{"formula": "the gas-phase ion-pair formation e⁻ + SbOF3 → SbF3⁺ + O⁻ + e⁻", "xc": "B2GP-PLYP-D3(BJ)//ωB97X-D3(BJ)", "remark": "not checked against measurements", "0 K thermochemical limit for the reaction [eV]": 12.50}
{"formula": "SiH3⁻ formation by electron attachment to gas-phase SiH3Br with loss of a neutral bromine atom", "xc": "B2GP-PLYP-D3(BJ)//ωB97X-D3(BJ)", "remark": "not checked against measurements", "0 K thermochemical limit for the reaction [eV]": 2.62}
{"formula": "formation of the SnF2(NH2)⁺/F⁻ ion pair in electron collisions with free SnF3(NH2) molecules", "xc": "B2GP-PLYP-D3(BJ)//ωB97X-D3(BJ)", "remark": "not checked against measurements; a structure keeps a stray imaginary mode", "0 K thermochemical limit for the reaction [eV]": 10.05}
{"formula": "gas-phase dissociative electron attachment e⁻ + 1-C4H8 → CH2CHCH2CH2 + H⁻", "case": "parent molecule: 1-butene", "xc": "ωB97M-V//ωB97X-D3(BJ)", "remark": "not checked against measurements", "0 K thermochemical limit for the reaction [eV]": 3.53}
{"formula": "TaF3Cl⁻ formation by electron attachment to gas-phase TaF3Cl2 with loss of a neutral chlorine atom", "xc": "CCSD(T)//ωB97X-D3(BJ)", "remark": "not checked against measurements", "0 K thermochemical limit for the reaction [eV]": 2.06}
{"formula": "gas-phase dissociative electron attachment e⁻ + Si(CH2tBu)F3 → Si(CH2tBu)F2 + F⁻", "xc": "PBE0-D3(BJ)//ωB97X-D3(BJ)", "remark": "not checked against measurements", "0 K thermochemical limit for the reaction [eV]": 3.52}
{"formula": "the gas-phase dissociative ionization e⁻ + InH(OiPr) → InH⁺ + OiPr + 2 e⁻", "xc": "CCSD(T)//ωB97X-D3(BJ)", "remark": "not checked against measurements", "0 K thermochemical limit for the reaction [eV]": 9.97}
{"formula": "loss of neutral PF3 on electron ionization of gas-phase Ag(PF3) to leave Ag⁺ and 2 free electrons", "xc": "CCSD(T)//ωB97X-D3(BJ)", "remark": "not checked against measurements", "0 K thermochemical limit for the reaction [eV]": 7.60}
{"formula": "formation of the C2F⁺/H⁻ ion pair in electron collisions with free C2HF molecules", "case": "parent molecule: fluoroacetylene", "xc": "CCSD(T)//ωB97X-D3(BJ)", "remark": "not checked against measurements", "0 K thermochemical limit for the reaction [eV]": 16.23}
{"formula": "gas-phase dissociative electron attachment e⁻ + InH2(OMe) → InH(OMe)⁻ + H", "xc": "CCSD(T)//ωB97X-D3(BJ)", "remark": "not checked against measurements", "0 K thermochemical limit for the reaction [eV]": 1.08}
{"formula": "electron-impact ion-pair formation from gas-phase Hf(OH)2 yielding Hf(OH)⁺ and OH⁻", "xc": "B2GP-PLYP-D3(BJ)//ωB97X-D3(BJ)", "remark": "not checked against measurements", "0 K thermochemical limit for the reaction [eV]": 10.38}
{"formula": "VBr⁺ formation from gas-phase VOBr (e⁻ + VOBr → VBr⁺ + O + 2e⁻)", "xc": "ωB97M-V//ωB97X-D3(BJ)", "remark": "not checked against measurements; unsure, as CCSD(T) disagrees", "0 K thermochemical limit for the reaction [eV]": 13.67}
{"formula": "dissociative electron attachment to gas-phase Ga(CF3)3 forming CF3⁻ and Ga(CF3)2", "xc": "B2GP-PLYP-D3(BJ)//ωB97X-D3(BJ)", "remark": "not checked against measurements", "0 K thermochemical limit for the reaction [eV]": 1.25}
{"formula": "the gas-phase dissociative electron attachment e⁻ + ZrHF → ZrF⁻ + H", "xc": "CCSD(T)//ωB97X-D3(BJ)", "remark": "not checked against measurements", "0 K thermochemical limit for the reaction [eV]": 2.01}
{"formula": "gas-phase dissociative electron attachment e⁻ + SiH3(CH2Ph) → SiH3 + CH2Ph⁻", "xc": "B2GP-PLYP-D3(BJ)//ωB97X-D3(BJ)", "remark": "not checked against measurements", "0 K thermochemical limit for the reaction [eV]": 2.33}
{"formula": "SiHI2 + F⁻ channel of DEA to gaseous SiHFI2", "xc": "r2SCAN-D4//ωB97X-D3(BJ)", "remark": "not checked against measurements", "0 K thermochemical limit for the reaction [eV]": 2.85}
{"formula": "gas-phase dissociative electron attachment e⁻ + SiH3(CH2Ph) → SiH3⁻ + CH2Ph", "xc": "r2SCAN-D4//ωB97X-D3(BJ)", "remark": "not checked against measurements", "0 K thermochemical limit for the reaction [eV]": 1.57}
{"formula": "gas-phase dissociative ionization e⁻ + 1-C6H12 → CH2CHCH2CH2CH2 + CH3⁺ + 2 e⁻", "case": "parent molecule: 1-hexene", "xc": "CCSD(T)//ωB97X-D3(BJ)", "0 K thermochemical limit for the reaction [eV]": 13.57}
{"formula": "gas-phase dissociative ionization e⁻ + SnH(NMe2)2 → SnH(NMe2) + NMe2⁺ + 2 e⁻", "xc": "PBE0-D3(BJ)//ωB97X-D3(BJ)", "remark": "not checked against measurements; a ground state's spin is unsure; the ion is taken intact, though it has a lower isomer", "0 K thermochemical limit for the reaction [eV]": 9.67}
{"formula": "ZrI⁺ formation from gas-phase ZrOI (e⁻ + ZrOI → ZrI⁺ + O + 2e⁻)", "xc": "PBE0-D3(BJ)//ωB97X-D3(BJ)", "remark": "not checked against measurements", "0 K thermochemical limit for the reaction [eV]": 14.13}
{"formula": "gas-phase ion-pair formation e⁻ + Nb(O)Me2 → Nb(O)Me⁺ + CH3⁻ + e⁻", "xc": "r2SCAN-D4//ωB97X-D3(BJ)", "remark": "not checked against measurements", "0 K thermochemical limit for the reaction [eV]": 10.35}
{"formula": "Ir(CO)3 + H⁻ channel of DEA to gaseous IrH(CO)3", "xc": "CCSD(T)//ωB97X-D3(BJ)", "remark": "not checked against measurements", "0 K thermochemical limit for the reaction [eV]": 2.68}
{"formula": "the gas-phase dissociative electron attachment e⁻ + GeCl2(thf) → GeCl2⁻ + THF", "case": "thf: tetrahydrofuran", "xc": "r2SCAN-D4//ωB97X-D3(BJ)", "remark": "not checked against measurements", "0 K thermochemical limit for the reaction [eV]": -0.71}
{"formula": "gas-phase dissociative ionization e⁻ + SnH3(OiPr) → SnH3⁺ + OiPr + 2 e⁻", "xc": "ωB97M-V//ωB97X-D3(BJ)", "remark": "not checked against measurements", "0 K thermochemical limit for the reaction [eV]": 10.86}